Calculated properties

At the r²SCAN+rVV10 level, [AlMe2(OiPr)]2 adsorbed on α-cristobalite SiO2(101) with 4.9 single silanols per nm² (associative (non-dissociative) adsorption at 0.61 nm⁻²) (remark: this method missed its lab check) shows an E_ads (negative for stable adsorption) of -0.95 eV.